[r²SCAN+rVV10] otherwise uncovered (110) surface of GaAs, reaction H* + H* → H2(g) (recombinative desorption) at two bonded surface atoms (Ga-H and N-H), slab model with a 1.35 nm² lateral cell: d(H–H) at the TS (bond formed) = 0.96 Å, TS bond length of the Ga–H bond that is cleaved = 1.84 Å, TS bond length of the N–H bond that is cleaved = 1.45 Å, νi(TS), lower bound = 1292 cm-1
[r²SCAN+rVV10] Ge(001)-(2×1)-H surface, reaction H* + H* → H2(g) (recombinative desorption) at facing atoms of two dimer rows (Ge-H and Ge-H), slab model with a 2.56 nm² lateral cell: d(H–H) at the TS (bond formed) = 1.09 Å, TS bond length of the shorter of the two Ge–H bonds that are cleaved = 1.91 Å, R(Ge-H) in the transition-state geometry, longer of the two bonds broken = 1.91 Å, νi(TS), lower bound = 1229 cm-1
[r²SCAN+rVV10] otherwise uncovered (110) surface of InAs, reaction H* + H* → H2(g) (recombinative desorption) at two bonded surface atoms (In-H and As-H), slab model with a 1.57 nm² lateral cell: d(H–H) at the TS (bond formed) = 1.13 Å, TS bond length of the In–H bond that is cleaved = 1.87 Å, TS bond length of the As–H bond that is cleaved = 1.81 Å, νi(TS), lower bound = 1156 cm-1